## Ag1 Lu1 S2 (space group I41/amd), +0.8% (100) biaxial strain
r2SCAN results
mean electron effective mass: 0.29 m_e

## Al2 La1 Lu1 O6 (space group P-3m1)
r2SCAN results
mean electron effective mass: 0.40 m_e

## Cd4SSe2Te (space group Cm), -1% uniaxial strain along [010]
AM05 results
mean electron effective mass: 0.06 m_e

## 6H-ZnS
PBE results
mean electron effective mass: 0.17 m_e
expt.: ZnS (hexagonal (C6v)): electron mass 0.28 m_e (single crystal)

## Ga2Al3As5 (space group R3m), -4.5% biaxial strain in the (10-10) plane, other dimensions held
PBE results
mean electron effective mass: 0.33 m_e

## Al1 O4 Sc1 Zn1 (space group R3m), -1.2% (0001) biaxial strain
PW91 results
mean electron effective mass: 0.42 m_e

## ordered In0.75Ga0.25Se (space group P3m1)
PBE+D3(BJ) results
remark: doubtful: the gap is so narrow that the bands may be inverted
mean electron effective mass: 0.07 m_e

## Br1 Cl1 O2 Sb2, sheet, uniaxial strain of +4.8% in the sheet plane, transverse to the shortest primitive vector
LDA results
mean electron effective mass: 0.27 m_e